Calculated properties

Q: What does PBEsol + Landauer transport give for F at the Σ9 (221)[1-10] symmetric tilt grain boundary in fcc Cu (substituting for Cu, 1.3 solute atoms per nm²) (remark: the same calculation in r2SCAN missed its lab check on pure metals' clean boundaries)?
A: The RA_doped − RA_clean is 0.132 fΩ m², the RA is 0.378 fΩ m², the average electron reflection coefficient is 30.1 % and the Landauer–Büttiker conductance per unit area is 0.7972 ×10¹⁵ S/m².